ωB97X-D3(BJ) predicts that gaseous SiMe2(iBu) (name: isobutyldimethylsilicon) has a Hirshfeld charge on the Si atom of 0.27 e, a Hirshfeld charge on each methyl ligand of -0.09 e, a Hirshfeld charge on the isobutyl ligand of -0.08 e, a Hirshfeld spin population on the Si atom of 0.73, a Hirshfeld spin population on each methyl ligand of 0.08 and a Hirshfeld spin population on the isobutyl ligand of 0.10.
ωB97X-D3(BJ) gives gaseous SiH2ClBr (name: bromochlorosilane) a Hirshfeld charge on the Si atom of 0.32 e, a Hirshfeld charge on each H atom of -0.06 e, a Hirshfeld charge on the Cl atom of -0.11 e and a Hirshfeld charge on the Br atom of -0.10 e.
ωB97X-D3(BJ) predicts that gaseous SiF3Cl⁻ (doublet, anion of: chlorotrifluorosilane) has a Hirshfeld charge on the Si atom of 0.24 e, a least positive Hirshfeld charge on one F atom of -0.30 e, a most positive Hirshfeld charge on one F atom of -0.26 e, a Hirshfeld charge on the Cl atom of -0.41 e, a Hirshfeld spin population on the Si atom of 0.63 and a lowest Hirshfeld spin population on one F atom of 0.03.
ωB97X-D3(BJ) gives gaseous SiPh (name: phenylsilicon) a Hirshfeld charge on the Si atom of 0.11 e, a Hirshfeld charge on the phenyl ligand of -0.11 e, a Hirshfeld spin population on the Si atom of 0.88 and a Hirshfeld spin population on the phenyl ligand of 0.12.
ωB97X-D3(BJ) gives gaseous SiH(OEt)3 (name: triethoxysilane) a Hirshfeld charge on the Si atom of 0.49 e, a Hirshfeld charge on the lone H on the central Si of -0.08 e, a least positive Hirshfeld charge on one ethoxo ligand of -0.14 e and a most positive Hirshfeld charge on one ethoxo ligand of -0.13 e.
ωB97X-D3(BJ) gives gaseous SiCl3 (name: silicon trichloride) a Hirshfeld charge on the Si atom of 0.29 e, a Hirshfeld charge on each Cl atom of -0.10 e, a Hirshfeld spin population on the Si atom of 0.67 and a Hirshfeld spin population on each Cl atom of 0.11.
ωB97X-D3(BJ) predicts that gaseous SiF2ClBr⁻ (doublet, anion of: bromochlorodifluorosilane) has a Hirshfeld charge on the Si atom of 0.23 e, a Hirshfeld charge on each F atom of -0.25 e, a Hirshfeld charge on the Cl atom of -0.34 e, a Hirshfeld charge on the Br atom of -0.40 e, a Hirshfeld spin population on the Si atom of 0.54 and a Hirshfeld spin population on each F atom of 0.03.
ωB97X-D3(BJ) gives gaseous SiCl2(NCO)⁺ (singlet, cation of: dichloro(isocyanato)silicon) a Hirshfeld charge on the Si atom of 0.70 e, a Hirshfeld charge on each Cl atom of 0.11 e and a Hirshfeld charge on the isocyanato ligand of 0.07 e.
ωB97X-D3(BJ) gives gaseous SiEt⁺ (singlet, cation of: ethylsilicon) a Hirshfeld charge on the Si atom of 0.72 e and a Hirshfeld charge on the ethyl ligand of 0.28 e.
ωB97X-D3(BJ) predicts that gaseous SiEtF3⁻ (doublet, anion of: ethyltrifluorosilane) (remark: the ion is at best metastable) has a Hirshfeld charge on the Si atom of 0.17 e, a Hirshfeld charge on the ethyl ligand of -0.26 e, a least positive Hirshfeld charge on one F atom of -0.31 e, a most positive Hirshfeld charge on one F atom of -0.28 e, a Hirshfeld spin population on the Si atom of 0.68 and a Hirshfeld spin population on the ethyl ligand of 0.09.
ωB97X-D3(BJ) predicts that gaseous SiMe2Cl2 (name: dichlorodimethylsilane) has a Hirshfeld charge on the Si atom of 0.37 e, a Hirshfeld charge on each methyl ligand of -0.06 e and a Hirshfeld charge on each Cl atom of -0.13 e.
ωB97X-D3(BJ) gives gaseous SiF(OMe)2⁻ (singlet, anion of: fluorodimethoxosilicon) a Hirshfeld charge on the Si atom of -0.01 e, a Hirshfeld charge on the F atom of -0.30 e, a least positive Hirshfeld charge on one methoxo ligand of -0.35 e and a most positive Hirshfeld charge on one methoxo ligand of -0.34 e.
ωB97X-D3(BJ) predicts that gaseous SiFClBr2 (name: dibromochlorofluorosilane) has a Hirshfeld charge on the Si atom of 0.37 e, a Hirshfeld charge on the F atom of -0.18 e, a Hirshfeld charge on the Cl atom of -0.08 e and a Hirshfeld charge on each Br atom of -0.06 e.
ωB97X-D3(BJ) gives gaseous SiF(OH)3 (name: fluorotrihydroxysilane) a Hirshfeld charge on the Si atom of 0.59 e, a Hirshfeld charge on the F atom of -0.20 e and a Hirshfeld charge on each hydroxo ligand of -0.14 e.
ωB97X-D3(BJ) gives gaseous SiF2ClI (name: chlorodifluoroiodosilane) a Hirshfeld charge on the Si atom of 0.45 e, a Hirshfeld charge on each F atom of -0.18 e, a Hirshfeld charge on the Cl atom of -0.08 e and a Hirshfeld charge on the I atom of -0.01 e.
ωB97X-D3(BJ) gives gaseous Si(O)Me2⁻ (doublet, anion of: dimethyloxosilicon) a Hirshfeld charge on the Si atom of 0.08 e, a Hirshfeld charge on the O atom of -0.61 e, a Hirshfeld charge on each methyl ligand of -0.23 e, a Hirshfeld spin population on the Si atom of 0.64, a Hirshfeld spin population on the O atom of 0.15 and a Hirshfeld spin population on each methyl ligand of 0.11.
ωB97X-D3(BJ) predicts that gaseous SiH2(AsH3)⁺ (doublet, rearranged, cation of: (arsine)dihydridosilicon) has a Hirshfeld charge on the Si atom of 0.43 e and a Hirshfeld spin population on the Si atom of 0.07.
ωB97X-D3(BJ) predicts that gaseous SiH(NHtBu)2⁺ (singlet, cation of: bis(tert-butylamido)hydridosilicon) has a Hirshfeld charge on the Si atom of 0.63 e, a Hirshfeld charge on the lone H on the central Si of -0.01 e and a Hirshfeld charge on each tert-butylamido ligand of 0.20 e.
ωB97X-D3(BJ) gives gaseous SiH3(NEt2) (name: (diethylamino)silane) a Hirshfeld charge on the Si atom of 0.33 e, a least positive Hirshfeld charge on one lone H on the central Si of -0.10 e, a most positive Hirshfeld charge on one lone H on the central Si of -0.08 e and a Hirshfeld charge on the diethylamido ligand of -0.07 e.
ωB97X-D3(BJ) predicts that gaseous SiHFBrI⁺ (doublet, cation of: bromofluoroiodosilane) has a Hirshfeld charge on the Si atom of 0.50 e, a Hirshfeld charge on the H atom of 0.01 e, a Hirshfeld charge on the F atom of -0.13 e, a Hirshfeld charge on the Br atom of 0.17 e, a Hirshfeld charge on the I atom of 0.45 e and a Hirshfeld spin population on the Si atom of 0.01.
ωB97X-D3(BJ) predicts that gaseous SiPhF2⁺ (singlet, cation of: difluoro(phenyl)silicon) has a Hirshfeld charge on the Si atom of 0.86 e, a Hirshfeld charge on the phenyl ligand of 0.34 e and a Hirshfeld charge on each F atom of -0.10 e.
ωB97X-D3(BJ) predicts that gaseous SiFClBr⁺ (singlet, cation of: bromochlorofluorosilyl radical) has a Hirshfeld charge on the Si atom of 0.72 e, a Hirshfeld charge on the F atom of -0.09 e, a Hirshfeld charge on the Cl atom of 0.14 e and a Hirshfeld charge on the Br atom of 0.23 e.
ωB97X-D3(BJ) gives gaseous Si(OH)3(OMe)⁺ (doublet, cation of: trihydroxy(methoxy)silane) a Hirshfeld charge on the Si atom of 0.68 e, a Hirshfeld charge on each hydroxo ligand of -0.04 e, a Hirshfeld charge on the methoxo ligand of 0.46 e, a Hirshfeld spin population on the Si atom of 0.02, a Hirshfeld spin population on each hydroxo ligand of 0.03 and a Hirshfeld spin population on the methoxo ligand of 0.93.
ωB97X-D3(BJ) gives gaseous SiCpF3 (name: (cyclopentadienyl)trifluorosilane) a Hirshfeld charge on the Si atom of 0.58 e, a Hirshfeld charge on the cyclopentadienyl ligand of -0.01 e and a Hirshfeld charge on each F atom of -0.18 e.
ωB97X-D3(BJ) predicts that gaseous SiO(OH) (name: hydroxooxosilicon) has a Hirshfeld charge on the Si atom of 0.53 e, a Hirshfeld charge on the lone O on the central Si of -0.44 e, a Hirshfeld charge on the hydroxo ligand of -0.09 e, a Hirshfeld spin population on the Si atom of 0.68, a Hirshfeld spin population on the lone O on the central Si of 0.23 and a Hirshfeld spin population on the hydroxo ligand of 0.09.
ωB97X-D3(BJ) predicts that gaseous SiH2(NH2)⁺ (singlet, cation of: amidodihydridosilicon) has a Hirshfeld charge on the Si atom of 0.79 e, a Hirshfeld charge on each lone H on the central Si of 0.02 e and a Hirshfeld charge on the amido ligand of 0.17 e.
ωB97X-D3(BJ) gives gaseous SiH2(NEt2)2⁺ (doublet, cation of: bis(diethylamino)silane (BDEAS)) a Hirshfeld charge on the Si atom of 0.45 e, a Hirshfeld charge on each lone H on the central Si of -0.05 e, a least positive Hirshfeld charge on one diethylamido ligand of 0.08 e, a most positive Hirshfeld charge on one diethylamido ligand of 0.56 e, a Hirshfeld spin population on the Si atom of 0.03 and a Hirshfeld spin population on each lone H on the central Si of 0.
ωB97X-D3(BJ) gives gaseous SiF2(NEtMe) (name: (ethylmethylamido)difluorosilicon) a Hirshfeld charge on the Si atom of 0.42 e, a Hirshfeld charge on each F atom of -0.20 e, a Hirshfeld charge on the ethylmethylamido ligand of -0.01 e, a Hirshfeld spin population on the Si atom of 0.71, a Hirshfeld spin population on each F atom of 0.07 and a Hirshfeld spin population on the ethylmethylamido ligand of 0.16.
ωB97X-D3(BJ) gives gaseous Si(NMe2)3(OEt) (name: tris(dimethylamino)(ethoxy)silane) a Hirshfeld charge on the Si atom of 0.48 e, a Hirshfeld charge on each dimethylamido ligand of -0.11 e and a Hirshfeld charge on the ethoxo ligand of -0.15 e.
ωB97X-D3(BJ) predicts that gaseous SiClI2⁻ (singlet, anion of: chlorodiiodosilyl radical) has a Hirshfeld charge on the Si atom of -0.05 e, a Hirshfeld charge on the Cl atom of -0.28 e and a Hirshfeld charge on each I atom of -0.33 e.
ωB97X-D3(BJ) gives gaseous SiH(NH2)2 (name: diamidohydridosilicon) a Hirshfeld charge on the Si atom of 0.27 e, a Hirshfeld charge on the lone H on the central Si of -0.09 e, a Hirshfeld charge on each amido ligand of -0.08 e, a Hirshfeld spin population on the Si atom of 0.71, a Hirshfeld spin population on the lone H on the central Si of 0.09 and a Hirshfeld spin population on each amido ligand of 0.11.
ωB97X-D3(BJ) gives gaseous Si(NMe2)3(OMe) (name: tris(dimethylamino)(methoxy)silane) a Hirshfeld charge on the Si atom of 0.48 e, a Hirshfeld charge on each dimethylamido ligand of -0.11 e and a Hirshfeld charge on the methoxo ligand of -0.15 e.